Simulation summary

Q: What does r2SCAN+SOC give for the orthorhombic Ba₂SrAg (100) surface (Pnma) (4.2 Å film) (remark: doubtful: it includes the strain energy of another functional's geometry)?
A: The specific surface energy is 0.42 J/m2.

Task: estimate the DFT (PBEsol) result for the monoclinic Pt₂ZnSi₂ (110) surface (C2/m) (12.4 Å film).
Answer: specific surface energy 1.49 J/m2

Q: What does optB88-vdW give for the (001) surface of Ir2Rh (I41/amd) (22.9 Å film) (remark: doubtful: it includes the strain energy of another functional's geometry)?
A: The specific surface energy is 2.95 J/m2.

Q: What does LAK give for the rhombohedral HfTeH₂ (11-20) surface (R3m) (7.1 Å film) (remark: doubtful: it includes the strain energy of another functional's geometry)?
A: The specific surface energy is 0.42 J/m2.

Q: What does hybrid DFT (HSE06) give for the tetragonal indium monobismuthide (101) surface (P4/nmm) (13.8 Å film) (remark: doubtful: it includes the strain energy of another functional's geometry)?
A: The specific surface energy is 0.32 J/m2.

Q: What does DFT (r2SCAN) give for the lanthanum ytterbium oxide perovskite (100) surface (6.0 Å film)?
A: The specific surface energy is 1.15 J/m2.

Q: What does MACE-MPA-0 (machine-learned potential) give for the tetragonal NbMoCr₂C₂ (110) surface (P4mm) (6.5 Å film)?
A: The specific surface energy is 2.07 J/m2.

Task: estimate the rev-vdW-DF2 result for the (11-20) surface of LaPt4CuGa2 (R-3m) (8.5 Å film) (remark: doubtful: it includes the strain energy of another functional's geometry).
Answer: specific surface energy 1.48 J/m2

Task: estimate the BEEF-vdW result for the orthorhombic nickel arsenide sulfide (010) surface (Pca2₁) (16.8 Å film) (remark: doubtful: it includes the strain energy of another functional's geometry).
Answer: specific surface energy 0.64 J/m2

Q: What does DFT (r2SCAN) give for the orthorhombic La₄RuIr (100) surface (Cmmm) (14.1 Å film)?
A: The specific surface energy is 0.72 J/m2.

Task: estimate the vdW-DF2 result for the trigonal RbPtO₆I (11-20) surface (P312) (10.4 Å film) (remark: doubtful: it includes the strain energy of another functional's geometry).
Answer: specific surface energy 0.58 J/m2

Q: What does DFT (r2SCAN) give for the (0001) surface of Pt6Zn8Al (R-3) (10.3 Å film)?
A: The specific surface energy is 1.30 J/m2.

Task: estimate the DFT (PBEsol) result for the hexagonal TaRuCo (10-10) surface (P6₃/mmc) (3.6 Å film).
Answer: specific surface energy 2.94 J/m2

Task: estimate the DFT (r2SCAN) result for the (100) surface of TiTa (Cmmm) (4.6 Å film).
Answer: specific surface energy 2.21 J/m2

Q: What does SevenNet-l3i5+D3(BJ) (machine-learned potential) give for the (11-20) surface of La2LuScO6 (P3m1) (3.7 Å film)?
A: The specific surface energy is 0.88 J/m2.

Task: estimate the DFT (PBEsol) result for the cubic CuPtSb (110) surface (F-43m) (6.4 Å film).
Answer: specific surface energy 1.01 J/m2

Q: What does vdW-DF3-opt2 give for the monoclinic Zn₂ZrF₈ (001) surface (C2/m) (8.5 Å film) (remark: doubtful: it includes the strain energy of another functional's geometry)?
A: The specific surface energy is 0.21 J/m2.

Q: What does HSE12 give for the tetragonal InGa₂As₂Sb (100) surface (I-4m2) (8.4 Å film) (remark: doubtful: it includes the strain energy of another functional's geometry)?
A: The specific surface energy is 0.56 J/m2.

Task: estimate the hybrid DFT (HSE06) result for the cubic Sc₆In₂N (111) surface (Fm-3m) (15.4 Å film) (remark: doubtful: it includes the strain energy of another functional's geometry).
Answer: specific surface energy 1.21 J/m2

Task: estimate the hybrid DFT (HSE06) result for the tetragonal Ba₂Ag (101) surface (I4/mmm) (11.7 Å film) (remark: doubtful: it includes the strain energy of another functional's geometry).
Answer: specific surface energy 0.50 J/m2

Task: estimate the r2SCAN+rVV10 result for the monoclinic germanium(IV) oxide (001) surface (9.6 Å film) (remark: doubtful: it includes the strain energy of another functional's geometry).
Answer: specific surface energy 1.79 J/m2

Q: What does DFT (PBEsol) give for the monoclinic Ca₂Ir₂Al₃ (001) surface (C2/m) (12.8 Å film)?
A: The specific surface energy is 1.38 J/m2.

Task: estimate the EAM (force field) result for the hexagonal ZrTa₂ (10-10) surface (P6₃/mmc) (4.8 Å film).
Answer: specific surface energy 1.69 J/m2

Q: What does MACE-MPA-0 (machine-learned potential) give for the cadmium metagermanate perovskite (100) surface (Pnma) (10.6 Å film) (remark: doubtful: the cells may differ in a second way, such as a distortion that only some of them made, so their differences needn't come from the stated change)?
A: The specific surface energy is 0.59 J/m2.